Computed values

Mg2TiO4 (Cmmm)
functional: r2SCAN+U
formation energy per atom: -3.11 eV per atom
experiment: Mg2TiO4 (Fd-3m): formation enthalpy -2164 kJ/mol (298 K)

In4Se3S (P63/mmc)
functional: DD-RSH-CAM with spin-orbit coupling
calculated energy by which the lowest direct gap exceeds the band gap with the DD-RSH-CAM functional: 0.00 eV

Sc2TeSe2 (Immm)
functional: r2SCAN+rVV10
ρ: 4.70 g/cm^3
decomposition energy ΔEd (compound minus competing phases): 33 meV per atom
cohesive energy: 5.03 eV per atom

YWB4 (Pbam), (211) surface
functional: HSE06, as a correction to r2SCAN+rVV10
remark: about 0.6 eV less on a face of like energy
IP (HSE06, most stable facet): 4.42 eV
E_vac − EC (HSE06): 4.01 eV